Calculated properties

orthorhombic Be1 Ir1 S2 Sb1 [#29]; HSE; calculated band gap 2.37 eV